DFT results

compound  symmetry  theory  remark  energy of mixing from Cd4HgSeTe4 and Mg4HgSeTe4 in the I-4 structure [meV/atom]
Mg3CdHgSeTe4  P1  r²SCANh  doubtful: it includes the strain energy of another functional's geometry  0.232